Simulation summary

According to DFT-r2SCAN, an In atom (bonded to 5 O and 1 H; to 5 O without the defect; 2.34 Å from the defect) at interstitial H (charge -1; as H on metal; nearest metals In at 1.9 Å, In at 2.3 Å, Ga at 3.2 Å, In at 3.2 Å and In at 3.3 Å) in amorphous InGaZnO4 of low density (5.53 g/cm³) (remark: such values missed their lab check, which had only other elements; a learned potential made the glass; usually not the lowest form at this charge) has a QCC C_Q for In-115 of -346 MHz and an electric-field-gradient (EFG) asymmetry η of 0.17.